Computed values

Crystal	Space group	Case	Theory	Bond angle Si-F-Si [degrees]
diamond cubic Si	Fd-3m	Pt on Si's site next to interstitial F, charge 0, C1 but nearly Cs symmetry, atom: the defect's F, with 2 Si as neighbours	r²SCAN	175
sinoite (disilicon dinitride oxide)	-	pair made of substitutional fluorine on the oxygen site and antisite nitrogen on the oxygen sublattice, charge 0, Cs symmetry, atom: the defect's F, with 2 Si as neighbours	r²SCAN	153